First-principles data

Within PBE, a neutral Al_V center in AlV₂C MAX phase in P6₃/mmc (32-atom cell, from the pure elements) (remark: doubtful: it includes the strain energy of another functional's geometry) is found to have an energy of formation of 1.53 eV.
A neutral Hᵢ center in A15 GaNb₃ (32-atom cell, Nb-rich) was studied in PBEsol, where its energy of formation equals -0.41 eV.